Calculated properties

| Crystal | Case | Method | Remark | 200 °C forward rate constant, log10(k/s⁻¹) | 300 °C forward rate constant, log10(k/s⁻¹) | 400 °C forward rate constant, log10(k/s⁻¹) | log10 of the backward rate constant in site⁻¹ s⁻¹ at 300 °C and unit coverages |
|---|---|---|---|---|---|---|---|
| reaction Ru(dmpd)* → Ru* + dmpd* on Ru(10-11) | dmpd: 2,4-dimethylpentadienyl | harmonic transition-state theory on optB88-vdW//rev-vdW-DF2 | the same calculation in rev-vdW-DF2 missed its lab check on barriers; no saddle, as the path falls straight to the products | 8.7 | 9.4 | 10.0 | 8.9 |